First-principles data

- rhombohedral InGa3N4 [R3m, No. 160], neutral Ga monovacancy (V(Ga)) (site 1 of 3), 32-atom host supercell: DFT-r2SCAN (remark: doubtful: two programs disagree under PBEsol) total magnetic moment per cell 3.001 μB